Computed values

Task: estimate the r²SCAN+rVV10 result for a surface In atom (bonded to 3 As; 0.7 Å below the surface's top heavy atom; one of 6 alike) of bare InAs(110) surface.
Answer: internuclear distance of the indium-arsenic bond 2.61 Å